Calculated properties

the reaction Ru(Me-amd)* → Ru(CH3NC(CH3)NCH2)* + H* on Ru(10-11) (Me-amd: N,N'-dimethylacetamidinate) was studied in RPBE//rev-vdW-DF2 (remark: this method puts whole depositions too far uphill), where its ΔE_rxn (species adsorbed separately) equals -0.64 eV.